Calculated properties

Formula & Space group & Method & Result \\
\hline
BaSr$_7$Ti$_8$O$_{24}$ & #221 & r2SCAN, harmonic & lowest optical phonon frequency ω$_{opt}$(Γ) in r2SCAN (< 0 if imaginary) -107 cm-1; frequency of the top phonon branch at Γ at the r2SCAN level, ignoring LO-TO splitting 830 cm-1; min. cell-doubling phonon freq. (r2SCAN, imaginary as negative) -58 cm-1; frequency of the most unstable phonon mode from r2SCAN (negative, or 0 if all modes are stable) -107 cm-1; maximum phonon frequency (r2SCAN) 830 cm-1 \\
ZrNbAl$_6$ & #123 & r2SCAN, harmonic & lowest optical phonon frequency ω$_{opt}$(Γ) in r2SCAN (< 0 if imaginary) 147 cm-1; frequency of the top phonon branch at Γ at the r2SCAN level, ignoring LO-TO splitting 368 cm-1; min. cell-doubling phonon freq. (r2SCAN, imaginary as negative) 89 cm-1; frequency of the most unstable phonon mode from r2SCAN (negative, or 0 if all modes are stable) 0 cm-1; maximum phonon frequency (r2SCAN) 377 cm-1; r²SCAN mean phonon frequency 250 cm-1 \\